Calculated properties

Calculations on a vacant Si site (Va(Si)) in alpha-quartz silicon(IV) oxide (space group P3_221, No. 154) (charge -3, spin 1/2, about C1 symmetry, nucleus: Si with 4 O at 1.57 to 1.66 Å, 3.75 Å from the atom with the most spin) with DD-PBE0 on HSE06 geometries (remark: HSE06, which gave the structure, may spread the hole too far) yield an integrated spin magnetization in the atom's Voronoi volume of 0.008 electrons. Calculations on AlMe3 adsorbed on bare rutile GeO2(110) (coverage 0.93 per nm², intact) with r2SCAN+rVV10 (remark: not checked against measurements; the gap nearly closes, so it's sensitive to the cell and method; depends on the slab's thickness; counts from the monomer, though the vapour can be largely dimers; at best metastable, as a reacted form is lower in r2SCAN+rVV10) yield an adsorption energy, defined as E(adsorbate/surface) − E(surface) − E(free adsorbate) of -1.30 eV. With r2SCAN, we obtain for Be at the Si position (Be(Si)) in 4H-carborundum (space group P6_3mc, No. 186) (4H polytype, hexagonal (h) Si site, charge -2) an off-center displacement of Be of 0.00 Å. Calculations on IrH(PF3)* dissociation to Ir(PF3)* + H* at the (111) surface of iridium with RPBE//rev-vdW-DF2 yield a reaction barrier measured from the adsorbed reactant of 0.40 eV. With LDA + Kubo-Greenwood on PBEsol geometries, we obtain for randomly placed Pt vacancies in PtAl (space group P213) (6.2 per 100 lattice sites, or 12% of the Pt sites, atoms at rest, averaged over directions) (remark: not checked against measurements; the host has few or slow carriers, so it may be off severalfold; spin-orbit coupling, which is left out, would probably raise it) a residual resistivity ρ_0 of 120 micro-ohm cm and a residual electrical resistivity normalized by defect concentration of 19 μΩ cm per % of sites. With transition-state theory on HSE06-D3(BJ)//r2SCAN+rVV10, we obtain for the etch step (*Si)2SiCl2 + HCl(g) → (*Si)SiCl3 + *SiH (HCl breaking the Si-Si back bond; once the site has reacted with 1 HCl) on Si(100)-(2×1) surface with every surface dimer terminated by one Cl per atom (1.18 nm² cell) (remark: r2SCAN+rVV10 missed its lab check on barriers; includes the strain of a crowded layer) a log10 of the gas-surface reaction rate per open site in s⁻¹ at 1 Torr and 25 °C, gas phase as the initial state of -25.5, a log10 of the gas-surface reaction rate per open site in s⁻¹ at 1 Torr and 250 °C, gas phase as the initial state of -13.5, a log10 of the gas-surface reaction rate per open site in s⁻¹ at 1 Torr and 600 °C, gas phase as the initial state of -7.0, a log10 k (k in s⁻¹) at 25 °C, starting from the adsorbed state of -20.2 and a log10 k (k in s⁻¹) at 250 °C, starting from the adsorbed state of -7.1. Calculations on an O atom (bonded to 1 In, 1 Ga and 2 Zn at 1.84 to 2.52 Å) in a-InGaZnO4 (cooling rate 270 K/ps) (defect-free, quenched sample 5) with HSE06 on r2SCAN geometries (remark: such values missed their lab check; a learned potential made the glass) yield a ¹⁷O quadrupole coupling constant (C_Q) of -2.71 MHz. Calculations on a defect pair of a vacant Ga site and Ge at the Ga position (Va(Ga)–Ge(Ga)) in wurtzite gallium mononitride (space group P6_3mc, No. 186) (charge -1, spin 1/2, about Cs symmetry, nucleus: N with 4 Ga at 1.94 to 1.97 Å, 2.97 Å from the atom with the most spin) with r2SCAN on HSE06 geometries yield a ¹⁴N quadrupole coupling constant e²qQ/h of 0.12 MHz and an integrated spin magnetization in the atom's Voronoi volume of 0.041 electrons.